Calculated properties

PBE predicts that HfTiV2O8 in C222 (-1.5% biaxial strain in the (010) plane, other dimensions held) has a total magnetic moment per atom of 0.17 μB per atom.